Computed values

DFT-r2SCAN predicts that F at the coincidence interface of Mo(110) with N-terminated TiN(111) (one solute atom per 0.98 nm², matched at 14:13 surface cells, rotated by 0.8°, TiN strained by 0.2% and -2.7%) (remark: not checked against measurements; an idealized interface, with no sites tried inside the TiN; the fracture surfaces are metastable) has a free-surface segregation energy from a substitutional site in bulk Mo (negative if bound) (solute on the TiN fracture surface) of -5.11 eV.
a collision-limit estimate on r²SCAN-D4//PBE0-D3(BJ) gives the gas-phase reaction PbMe4 → PbMe3 + Me (remark: not checked against measurements) a log10 of an upper bound on the high-pressure rate constant in s⁻¹ (200 °C) of -4.2, a log10 of an upper bound on the high-pressure rate constant in s⁻¹ (300 °C) of -0.2 and a log10 of an upper bound on the high-pressure rate constant in s⁻¹ (400 °C) of 2.6.
transition-state theory on r²SCAN+rVV10 predicts that H2O adsorbed on a full inhibitor layer of bis(dimethylamino)dimethylsilane (bound by SiMe2(NMe2)2 + H* → SiC4H12N* + C2H7N; 2.3 per nm²) on hydroxylated monoclinic ZrO2(-111), with 4.5 bridging OH per nm² (1.33 nm² cell, gas at 10 Pa) (remark: this method missed its lab check on layers' densities and losses) has a log10 of the equilibrium fractional coverage by the intact molecule, ignoring reactions (250 °C) of -2.7.
RPBE//rev-vdW-DF2 gives CH3N* dissociation to CH3* + N* at the (0001) surface of ruthenium (remark: not checked against measurements) a reaction energy (each species adsorbed separately) of -0.06 eV.
transition-state theory on r²SCAN+rVV10 (no better than guessing on published processes) gives the initial uptake of (1-ethyl-1,4-cyclohexadiene)(ethylbenzene)ruthenium after the inhibitor bis(dimethylamino)dimethylsilane (100 Pa; a layer with a one-molecule gap in each cell wherever it stays) on bare (100)-oriented TiN relative to amorphous Si3N4 with surface group densities of 4.3 nm⁻² for NH2 and 4.3 nm⁻² for NH (precursor at 10 Pa) (remark: this method missed its lab check on sticking probabilities; first steps on ideal surfaces, not a film's selectivity; one patch of a glass that a learned potential made; the limits are for a further step that takes 1 s or no time; the slab has a lower form; this approach missed its lab check on selectivity; uptake on Si3N4 is rough; uptake on TiN(100) is rough) a lower limit of log10 of the uptake rate on TiN(100) over that on Si3N4 (150 °C) of 15.2 and a upper limit of log10 of the uptake rate on TiN(100) over that on Si3N4 (150 °C) of 17.5.
RPBE on r²SCAN geometries gives Co_W at the (112) CTB in W (tungsten) (Im-3m) (remark: not checked against measurements) a segregation energy (on the site nearest the fault plane, negative if bound) of -0.006 eV and a segregation energy (on the lowest site near the fault, negative if bound) of -0.458 eV.
PBE0-D3(BJ) gives the gas-phase reaction Mo(CO)5(PF3) → Mo(CO)4(PF3) + CO a Mo-C distance to the leaving ligand in the reactant of 2.049 Å, a total Wiberg-Mayer bond order to the leaving ligand of 0.80, a relaxed force constant of the bond that breaks of 207 N/m, a Bader charge on the leaving ligand in the reactant of -0.22 e and an electronic dissociation energy to unrelaxed fragments of 195 kJ/mol.
LAK on r²SCAN geometries predicts that an O atom (neighbours Ga at 1.84 Å (which has 4 O), Ga at 1.86 Å (4 O), Zn at 2.06 Å (4 O); 3.56 Å from the defect) at an O vacancy holding one H (charge -1; as H on metal; the missing O was bonded to 2 In, 1 Ga and 1 Zn; nearest metals Ga at 1.8 Å, Zn at 1.9 Å, In at 2.3 Å, In at 3.5 Å and In at 3.6 Å) in a-InGaZnO4 cooled at a rate of 270 × 10¹² K/s (remark: such values missed their lab check; a learned potential made the glass; metals trap two of the electrons, and in HSE06 such forms are almost never as stable as charge +1; includes a lasting rearrangement of the glass) has a quadrupole coupling C_Q of ¹⁷O of 3.93 MHz and a field-gradient asymmetry η of 0.58.